Simulation summary

Compound  Space group  Functional  Remark  Result
HfZrO4  #59  PBE  -  lattice constant a 3.608 Å; lattice constant b 3.608 Å; lattice constant c 10.49 Å; density 8.113 g/cm³; mean distance to the nearest neighbour 2.076 Å
LaScO3  #156  PBEsol  doubtful: the cell is unstable against strain in DFT  elastic constant C11 199.4 GPa; elastic constant C12 156.6 GPa; elastic constant C13 82.96 GPa; elastic constant C33 142.2 GPa; elastic constant C44 66.83 GPa